Computed values

Ge-O scission by HOAc (aqueous, GeO2 modeled as the cluster Ge(OH)3-OGe(OH)3) (with 3 extra explicit water molecules and 1 M etchant, via an associative route) was studied in ωB97M-V/C-PCM//B3LYP-D4 (remark: this method missed its lab check), where its largest free energy barrier at 25 °C measured from the reactants or any preceding minimum equals 59.1 kJ/mol and its log10 of the per-bond transition state theory rate in s⁻¹ at 25 °C in 1 M etchant equals 2.4.

A surface Co atom (bonded to 9 Co, and to B of the adsorbate; 0.1 Å above the adsorbate-free surface's top heavy atom; one of 2 alike) beside reacted B2H6 (split into B2H5 (on Co) and H (on Co)) on bare Co(0001) (coverage 1.19 per nm²) was studied in r2SCAN+rVV10 (remark: other products may be lower), where its shortest Co–Co bond length equals 2.45 Å, its maximum bond distance r_max(Co–Co) equals 2.51 Å and its length of the Co-B bond to the adsorbed species equals 2.33 Å.

dissociative ionization of gaseous Be(OH) to Be + OH⁺ + 2 e⁻ by electron impact was studied in PBE0-D3(BJ)//ωB97X-D3(BJ) (remark: not checked against measurements), where its 0 K thermochemical threshold energy equals 17.62 eV.

Within r2SCAN+rVV10//rev-vdW-DF2, the adsorbed CHNH species on the N-terminated (10-11) facet of ε-phase TaN (remark: the same calculation in rev-vdW-DF2 missed its lab check) is found to have a formation energy w.r.t. CH4(g) + NH3(g) + H2(g) of -0.62 eV.

Within PBEsol + Landauer transport, Si substituting for Co at the asymmetric 61.9° grain boundary (1 -5 5)/(-7 -1 1) (Σ17) in fluorite CoSi2 (lowest arrangement found, 3.96 antisite atoms per nm²) (remark: the same calculation in r2SCAN missed its lab check on pure metals' clean boundaries; may not be converged) is found to have an ASR (area-specific resistance) of 2.14 fΩ m², an average probability that an electron coming from the (1 -5 5) grain is reflected of 63.4 %, an average probability that an electron coming from the (-7 -1 1) grain is reflected of 63.1 % and a Landauer conductance per unit area of 0.2955 ×10¹⁵ S/m².

Within ωB97M-V//ωB97X-D3(BJ), gaseous Sn(OMe)4 (name: tetramethoxotin) is found to have an O 2p weight in the hole orbital created by vertical ionization of 78 %, a H 1s weight in the hole orbital created by vertical ionization of 14 %, a C 2p weight in the hole orbital created by vertical ionization of 6 % and a root-mean-square radius of the orbital emptied on vertical ionisation of 1.9 Å.

The reaction O-H* + TaCl5 → O-TaCl4* + HCl on amorphous SiO2 with 4.1 OH/nm² (in-plane cell area 1.45 nm², pressure of the gas 10 Pa) was studied in transition-state theory on HSE06-D3(BJ)//r2SCAN+rVV10 (remark: r2SCAN+rVV10 missed its lab check on sticking probabilities; a lower path may exist; one patch of a glass that a learned potential made; the saddle may be that of another motion; the slab has a lower form), where its Arrhenius activation energy of the reaction from the adsorbed state at 250 °C equals 0.73 eV, its log10(k/s⁻¹) from the adsorbed state at 250 °C equals 8.1, its log10(k_rev/s⁻¹) at 250 °C equals 7.0 and its log10 of the fraction of impinging molecules that react at 250 °C equals 0.0.

Within r2SCAN-D4//ωB97X-D3(BJ), the gas-phase dissociative electron attachment e⁻ + Te(vinyl)Cl → Te(vinyl)⁻ + Cl (remark: not checked against measurements) is found to have a 0 K thermochemical threshold energy of 0.70 eV.

gaseous CFBr2 (name: dibromofluoromethyl radical) was studied in ωB97M-V//ωB97X-D3(BJ), where its adiabatic IE equals 7.93 eV.

An O atom (bonded to 2 Si at 1.62 Å with an angle of 151°; 2.7 Å into the amorphous SiO2 from the Si/SiO2 interface at the channel's upper face) in a stack of lanthanum-doped HfO2/SiO2 on (001) silicon was studied in HSE06 (remark: one small model of the interface), where its ground-state IAO charge of O equals -0.92 e.

Within PBEsol on r2SCAN geometries, Ti diffusion by exchange with a vacancy in ZrN (Fm-3m) (occupying the Zr lattice site, associated with a missing Zr atom) (remark: not checked against measurements; activation energies built on it missed their lab check) is found to have an activation energy for migration in three dimensions of 4.14 eV and an E_saddle,max (solute hops) − E_min (solute–vacancy pair) of 3.60 eV.

Within BEEF-vdW on rescaled rev-vdW-DF2 geometries, subsurface hydrogen occupying an interstitial position in Mo(110) (H adlayer at 14.3 at./nm² (8 at./cell), most weakly held atom buried at its energetically preferred site 2.15–4.3 Å down, rest of the layer still on the surface) (remark: the same calculation in rev-vdW-DF2 missed its lab check on pure metals) is found to have a ΔE relative to on-surface H of 1.23 eV.

fluorinated monoclinic HfO2(001), with 7.6 bridging F per nm², after replacing 0.9 O per nm² by 2 F each (surface unit cell of 1.05 nm²) was studied in r2SCAN+rVV10 (remark: a rebuilt layer, which a real surface needn't reach; the starting surface has a lower form), where its valence band edge of the slab, referenced to the vacuum level equals -8.34 eV and its slab EC relative to the vacuum level equals -3.58 eV.

OsHfP (P-62m) (at the r2SCAN equilibrium geometry) was studied in LAK, where its G/A (ballistic) across (0001) equals 0.681 ×10¹⁵ S/m², its G/A (ballistic) across (10-10) equals 0.295 ×10¹⁵ S/m², its G/A (ballistic) across (11-20) equals 0.293 ×10¹⁵ S/m² and its G/A (ballistic) across (10-11) equals 0.593 ×10¹⁵ S/m².

Within r2SCAN, an O atom (bonded to 1 In and 3 Zn; 3.52 Å from the defect) at interstitial H (charge +1; as a hydroxyl; nearest metals Zn at 2.2 Å, Ga at 2.3 Å, In at 2.4 Å, In at 2.6 Å and Zn at 2.7 Å) in glassy InGaZnO4 (remark: not checked against measurements; a learned potential made the glass; without the cell's charged background, about 0.2 eV higher per unit of positive charge; with the core hole its sign may differ) is found to have an initial-state chemical shift of the O 1s binding energy from its mean in the defect-free film of 0.07 eV and an initial-state O 1s core-level binding energy shift relative to the same atom in the defect-free structure of 0.16 eV.

An unsupported Ø 0.64 nm nanowire with [110] axial orientation, made of Pt (Fm-3m) (longitudinal transport at 300 K, 6 atoms per period) was studied in RPBE on rescaled PBEsol geometries (remark: not checked against measurements), where its ballistic conductance equals 6.30 G₀, its ballistic conductance per unit area equals 1.44 ×10¹⁵ S/m², its ballistic conductance per unit area normalised by its bulk value equals 0.718, its CRTA conductivity divided by the bulk value at identical τ equals 0.659 and its relative contribution of the majority spin channel to the total ballistic conductance equals 48 %.